MgZnCl4 (space group C2/m)
functional: PBE+D3(BJ)
remark: doubtful
hole effective mass mh* harmonically averaged over directions: 1.134 m0

wurtzite AlN(10-10) slab, 21.4 Å slab
functional: HSE06@PBE
calculated VBM–CBM gap: 4.08 eV
experiment: bulk AlN (wurtzite, P63mc): band gap = 6.1 eV (0 K)